{"formula": "Si atom on the Ga site of a Ga dangling bond backed by three N, near the interface of Si3N4 on the polar faces of Al0.25Ga0.75N", "case": "0.6 Å into Al0.25Ga0.75N from its metal-face (0001) plane, which forms interface 1 with Si3N4", "xc": "HISS", "remark": "one site in one model; the same calculation in HSE06 missed its lab check", "E_t − E_v (+1/0), Al0.25Ga0.75N [eV]": 3.18}